{"formula": "SrSn₄Te₅", "sg": "No. 79", "case": "temperature: 600, bands: hse06, carriers: holes, doping: 19", "xc": "strained cells' levels (r²SCAN, without spin-orbit coupling)", "valence-band deformation potential [eV]": 2.2}
{"formula": "Fe3Ga2Si3", "sg": "P-1", "xc": "r²SCAN", "bulk modulus B [GPa]": 155}
{"formula": "PbLa2O5", "sg": "Pnma", "xc": "r²SCAN", "net magnetization [μ_B/atom]": 0.00}
{"formula": "CaGa₂Si₂As₂", "sg": "No. 166", "xc": "r²SCAN+rVV10, without spin-orbit coupling, averaged at 300 K, over all directions", "average hole effective mass [m0]": 0.16}
{"formula": "Y₂Si₇O₂", "sg": "No. 166", "xc": "HSE", "theoretical direct band gap [eV]": 1.63}
{"formula": "ScAlF₆", "sg": "No. 148", "xc": "r²SCAN", "net magnetization [μ_B/atom]": 0.00}
{"formula": "ordered K₃Ta₁.₅Nb₁.₅O₁₂B₂", "sg": "No. 6", "xc": "HSE", "theoretical direct band gap [eV]": 4.00, "theoretical band gap with SOC [eV]": 3.87}
{"formula": "K3Bi2InS6", "sg": "C2/m", "xc": "r²SCAN+rVV10", "formation enthalpy [eV atom⁻¹]": -1.01}
{"formula": "CH₂O₂F₂·HF", "sg": "No. 4", "xc": "r²SCAN+rVV10", "elastic shear modulus [GPa]": 7, "tensile modulus [GPa]": 17}
{"formula": "Na₄CaPd", "sg": "No. 63", "xc": "r²SCAN", "formation enthalpy [eV atom⁻¹]": -0.20}
{"formula": "Sr₃TiNb₄O₁₅", "sg": "No. 7", "xc": "r²SCAN+rVV10", "maximum acousto-optic figure of merit M2 for longitudinal waves [10⁻¹⁵ s³/kg]": 19.98, "maximum Brillouin figure of merit n⁷p²/(ρv) [10⁻⁹ m² s/kg]": 871, "pressure coefficient of the mean refractive index [10⁻³ per GPa]": 7.18, "stress-optical constant C_max [per TPa]": 18.04}
{"formula": "GaVO₃", "sg": "No. 2", "xc": "r²SCAN+U", "formation enthalpy [eV atom⁻¹]": -2.35}
{"formula": "BN", "sg": "F-43m", "xc": "DD-r²SCANH", "DD-r²SCANH Eg(min. direct) − Eg(fundamental) [eV]": 4.89}
{"formula": "InSnBi", "sg": "No. 109", "xc": "r²SCAN+rVV10", "density [g cm⁻³]": 8.56, "decomposition energy (negative if stable) [meV/atom]": 70, "atomization energy per atom [eV atom⁻¹]": 2.84, "DOS at EF [per eV per atom]": 0.42}
{"formula": "Li₃GaH", "sg": "No. 221", "xc": "r²SCAN", "net magnetization [μ_B/atom]": 0.00}
{"formula": "Mg₂Ga₂(CN₂)₅", "sg": "No. 2", "xc": "r²SCANh", "remark": "without LO-TO splitting", "maximum zone-center phonon frequency (no LO-TO splitting) [1/cm]": 2224}